Computed values

## pyrochlore Y₂Ti₂O₇ (#227), ion: H, by: interstitial, directions: 1
HSE06 (on a learned potential's structures, which DFT didn't relax again where its forces were small, with any size correction from that potential's own relaxations, and in HSE06's lattice) results
migration barrier for interstitial H along the easiest path, by HSE06: 0.45 eV

## rhombohedral Sr₃Lu₄O₉ (#155)
a search for hops corrected in HSE06 (with a learned potential, which alone relaxed some or all structures) results
migration barrier for interstitial H along the easiest path, by HSE06: 0.56 eV

## orthorhombic BaCeO₃ (#62), ion: H, by: interstitial, directions: 1
a search for hops corrected in HSE06 (with a learned potential, which alone relaxed some or all structures) results
remark: here with no correction for the supercell's size
migration barrier for interstitial H along the easiest path, by HSE06: 0.29 eV

## hexagonal Ba₅MgSc₂Mo₂O₁₅ (#194)
HSE06 (on a learned potential's structures, which DFT didn't relax again where its forces were small, with any size correction from that potential's own relaxations, and in HSE06's lattice) results
migration barrier for interstitial H along the easiest path, by HSE06: 1.12 eV

## sillimanite (Al₂SiO₅) (#62), ion: H, by: interstitial, directions: 1
a search for hops corrected in HSE06 (with a learned potential, which alone relaxed some or all structures) results
remark: here with no correction for the supercell's size
migration barrier for interstitial H along the easiest path, by HSE06: 0.22 eV

## orthorhombic Ca₂ScGaO₅ (#62), ion: H, by: interstitial, directions: 1
HSE06 (on a learned potential's structures, which DFT didn't relax again where its forces were small, with any size correction from that potential's own relaxations, and in HSE06's lattice) results
remark: here with no correction for the supercell's size
migration barrier for interstitial H along the easiest path, by HSE06: 0.42 eV

## Sc2HfO5 (C2/c), ion: H, by: interstitial, directions: 1
a search for hops corrected in HSE06 (with a learned potential, which alone relaxed some or all structures) results
migration barrier for interstitial H along the easiest path, by HSE06: 0.99 eV

## M'-type TmTaO₄
a search for hops corrected in HSE06 (with a learned potential, which alone relaxed some or all structures) results
migration barrier for interstitial H along the easiest path, by HSE06: 0.38 eV

## monoclinic MgGeO₃ (#12), ion: H, by: interstitial, directions: 1
a search for hops corrected in HSE06 (with a learned potential, which alone relaxed some or all structures) results
migration barrier for interstitial H along the easiest path, by HSE06: 0.17 eV

## CaAlTaO5 (C2/c), ion: H, by: interstitial, directions: 1
HSE06 (on a learned potential's structures, which DFT didn't relax again where its forces were small, with any size correction from that potential's own relaxations, and in HSE06's lattice) results
migration barrier for interstitial H along the easiest path, by HSE06: 0.65 eV

## tetragonal Sr₆Mn₂TiGe₃O₁₈ (#99), ion: H, by: interstitial, directions: 1
a search for hops corrected in HSE06 (with a learned potential, which alone relaxed some or all structures) results
migration barrier for interstitial H along the easiest path, by HSE06: 0.33 eV

## brownmillerite-type Ca₂FeGaO₅
HSE06 (on a learned potential's structures, which DFT didn't relax again where its forces were small, with any size correction from that potential's own relaxations, and in HSE06's lattice) results
migration barrier for interstitial H along the easiest path, by HSE06: 0.37 eV

## orthorhombic Na₂GeO₃ (#36), ion: H, by: interstitial, directions: 1
a search for hops corrected in HSE06 (with a learned potential, which alone relaxed some or all structures) results
migration barrier for interstitial H along the easiest path, by HSE06: 0.31 eV

## monoclinic MgSiO₃ (#12), ion: H, by: interstitial, directions: 1
a search for hops corrected in HSE06 (with a learned potential, which alone relaxed some or all structures) results
migration barrier for interstitial H along the easiest path, by HSE06: 0.14 eV

## trigonal Ba₃Sc₂WO₉ (#164), ion: H, by: interstitial, directions: 1
HSE06 (on a learned potential's structures, which DFT didn't relax again where its forces were small, with any size correction from that potential's own relaxations, and in HSE06's lattice) results
migration barrier for interstitial H along the easiest path, by HSE06: 0.25 eV

## inverse spinel Mg₂TiO₄ (#74)
HSE06 (on a learned potential's structures, which DFT didn't relax again where its forces were small, with any size correction from that potential's own relaxations, and in HSE06's lattice) results
migration barrier for interstitial H along the easiest path, by HSE06: 0.26 eV